First-principles data

When Ag4SiGeTe6 (Cm) is calculated with MACE-MPA-0 (machine-learned potential), the B0 is 33 GPa.